At the PET-OMat-S (machine-learned potential) level, BaCoMnP2 in I-4m2, #119 shows a modulus of rigidity (Hill average) of 49.10 GPa, an E_VRH of 122.1 GPa, a c11 of 161.1 GPa, a c12 of 46.52 GPa, a c13 of 46.17 GPa and a c33 of 120.8 GPa. At the PBEsol level, Cu2In2NiPdZr2 in P-4m2, #115 shows a heat of formation of -0.45 eV atom⁻¹. According to LDA, GaYZn in P63mc, #186 has a volume of 18.7 A^3/atom. At the PBEsol level, AlCs2H5 in P4/mmm, #123 shows a static k value of 8.9. According to HSE06+BSE, potassium aurate in Cmcm, #63 has a binding energy of the lowest Q = 0 exciton of 2.281 eV. At the GFN1-xTB (tight binding) level, ordered Ga0.25Al0.75As0.75Sb0.25 in P3m1, #156 (+1.2% biaxial strain in the (0001) plane) shows a strain energy Es of 2.619 meV atom⁻¹ and an average of the two in-plane principal stresses (tension taken as positive) of 1.478 GPa. At the SCAN level, CrIr3 in Pm-3m, #221 (+3% uniaxial strain along [111]) shows a total magnetic moment per atom of 0.36 μB/atom. According to SevenNet-0 (machine-learned potential), Cd5MgS4Se2 in Cm, #8 has a modulus of rigidity (Hill average) of 14.06 GPa, an E_VRH of 38.43 GPa, a highest phonon frequency at q = 0 for the cell used in the calculation of 293.7 cm-1, a Poisson's ratio (Voigt–Reuss–Hill average) of 0.367, a longitudinal acoustic velocity (polycrystalline average) of 3.858 km/s and a S-wave velocity of the polycrystalline material of 1.771 km/s. According to PBEsol, Cs2InS4Sc in P-3m1, #164 has a volume of 25.5 A^3/atom. According to HSE06, PbCd2STe2 in P3m1 has a computed Eg^dir of 2.018 eV. According to LDA, 3R-MoS2 in R3m (+1.2% shear strain between [1-100] and [0001]) has a softest optical mode frequency at q = 0 (negative if unstable) of 290.9 cm-1. At the r²SCAN+D3(BJ) level, bromine trifluoride in Cmc21, #36 shows a computed E_gap of 2.80 eV. According to r²SCAN+SOC, AsGeHgP in I212121, #24 has a computed E_gap of 0.00 eV. At the r²SCAN level, WMo3C4 in Pmm2 shows a near-Fermi-level density of states (DOS, window half-width ≈ 0.2 eV) of 0.186 states/eV per atom. According to MS-PBEl, AuZnZr2 in Cmmm, #65 has a near-Fermi-level density of states (DOS, window half-width ≈ 0.2 eV) of 0.868 states/eV per atom and an average Fermi velocity of 4.715 10⁵ m/s. At the PET-MAD-S 1.6 (machine-learned potential) level, W3Ru in Immm shows a volume of 15.4 A^3/atom.